Within r²SCAN, MgHfN$_{2}$ (R$\bar{3}$m) is found to have an average Mg Bader charge of 1.72 e, an average Hf Bader charge of 2.37 e and an average N Bader charge of -2.05 e.